First-principles data

Compound, Space group, Theory, Mean atomic volume [Å^3/atom]
Hf3Sn, P6_3/mmc, HSE03, 21.7